Computed values

When F_O in C-type yttrium sesquioxide (charge 0, spin 1/2, about C1 symmetry, nucleus: Y with 6 O at 2.28 to 2.34 Å, 3.71 Å from the atom with the most spin) is calculated with HSE06 (remark: hardly checked against measurements for such a metal; this charge is never the stable one; the orbital term is left out, and may be large; the isotropic part lacks core polarization), the smallest-magnitude principal value of the ⁸⁹Y hyperfine tensor is -24.7 MHz, the yttrium-89 principal hyperfine coupling of intermediate magnitude is -24.8 MHz and the ⁸⁹Y principal hyperfine coupling constant (largest in magnitude) is -29.0 MHz.